{"compound": "Cr3Au5", "space_group": "Cmmm", "system": "at 2 GPa", "method": "HSE06", "remark": "not the ground state", "atomic volume [Å3/atom]": 17.1}
{"compound": "LaCoSn6", "space_group": "P4/mmm", "system": "at 0.5 GPa", "method": "r2SCAN+rVV10", "atomic volume [Å3/atom]": 25.7}